Calculated properties

Si (elemental silicon), Hᵢ defect, charge 0, spin 1/2, about D3d symmetry, nucleus: Si with 4 Si at 2.34 to 2.36 Å, 3.55 Å from the atom with the most spin, mean of 6 alike by hybrid DFT (HSE06) (remark: this charge is never the stable one; probably depends on the cell's size; rough, as it's sensitive to the k-mesh; the isotropic part lacks core polarization) → ²⁹Si Fermi contact term -10.4 MHz, axial spin-dipolar term b of the ²⁹Si A-tensor (A∥ = a_iso + 2b) 0.60 MHz
β-trisilicon tetranitride in P6₃/m, no. 176, P_Si–V_N, charge +1, spin 1/2, on the N site with 3 Si at a mean 1.74 Å, about C1 symmetry, nucleus: Si with 3 N at 1.72 to 1.75 Å, 3.1 Å from the atom with the most spin by DD-PBE0 on HSE06 geometries (remark: this charge is never the stable one; the isotropic part lacks core polarization) → ²⁹Si Fermi contact term -130 MHz, axial spin-dipolar term b of the ²⁹Si A-tensor (A∥ = a_iso + 2b) -13.9 MHz
4H-carborundum, V_Si defect, 4H polytype, charge -2, spin 1, on the quasi-cubic site of Si, about Cs symmetry, nucleus: Si with 4 C at 1.82 to 1.91 Å, 3.68 Å from the atom with the most spin, mean of 4 alike by PBEsol on HSE06 geometries (remark: not fully relaxed; the isotropic part lacks core polarization) → ²⁹Si Fermi contact term 10.2 MHz, axial spin-dipolar term b of the ²⁹Si A-tensor (A∥ = a_iso + 2b) 0.17 MHz
α-quartz SiO2 in P3221, interstitial H next to interstitial O, charge 0, spin 1/2, about C1 symmetry, nucleus: Si with 4 O at 1.60 to 1.61 Å, 2.9 Å from the atom with the most spin by hybrid DFT (HSE06) (remark: the isotropic part lacks core polarization) → ²⁹Si Fermi contact term 2.11 MHz, axial spin-dipolar term b of the ²⁹Si A-tensor (A∥ = a_iso + 2b) -0.55 MHz